GGA-PBEsol run on monoclinic LaZrTe₃ (#12), (110) slab, slab thickness = 7.8 Å finished: E_surf = 0.62 J/m2
r²SCAN+D3(BJ) run on tetragonal CaLa₂Cu₂O₆ (#139), (101) slab, slab thickness = 7.4 Å finished: E_surf = 1.34 J/m2
SevenNet-l3i5 (machine-learned potential) run on CaNi2In2 (I4/mmm), (100) surface, 8.6 Å film finished: E_surf = 0.64 J/m2
GGA-PBEsol run on orthorhombic Y₂Ni₃ (#64), (110) slab, slab thickness = 6.6 Å finished: E_surf = 1.69 J/m2
DFT-LDA run on BaZn2AsSb (P4/nmm), (100) surface, 4.8 Å film finished: E_surf = 0.62 J/m2
GGA-PBEsol run on Al2PSb (I-42d), (110) surface, 4.1 Å film finished: E_surf = 0.63 J/m2
SevenNet-0 (machine-learned potential) run on tetragonal SrBe₂N₂ (#140), (101) slab, slab thickness = 8.9 Å finished: E_surf = 0.82 J/m2
r²SCAN run on tetragonal RuPd₂NiGe₂ (#137), (001) slab, slab thickness = 12.7 Å finished: E_surf = 1.32 J/m2